r²SCAN run on Hf4TiC5 [Immm], +0.8% biaxial strain in the (100) plane finished: longest distance from Hf to its first shell of neighbours = 2.323 Å, strain normal to the (100) plane = -0.360 %
PBEsol run on Hf2Ni2Al [P4/mbm] finished: density of states within about 0.2 eV of the Fermi level = 0.663 states/eV per atom
B3LYP run on indium aluminum arsenide (In2AlAs3) [P3m1, No. 156], -1.2% axial strain in the [11-20] direction finished: computed smallest direct gap = 1.258 eV
r²SCAN run on scandium aluminum phosphide (Sc5Al2P7) [C2/m, No. 12], (010) biaxial strain, ε = +1% finished: volume = 18.5 Å³ per atom
SevenNet-0 (machine-learned potential) run on wurtzite AlP [P63mc] finished: volume = 20.8 Å³ per atom
LAK run on Cs6OCl4 [R-3c] (remark: doubtful: it includes the strain energy of another functional's geometry) finished: formation energy = -2.01 eV per atom
PBEsol run on barium strontium niobium oxide (BaSrNb2O6) [P4/mmm, No. 123] finished: volume = 13.3 Å³ per atom
PBE run on barium iron fluoride (BaFeF4) [Cmc21, No. 36], ferromagnetically ordered finished: largest spin moment on one atom = 3.548 μB; vs expt.: BaFeF4 (Cmc21): ordered moment 4.2 μB (for Fe)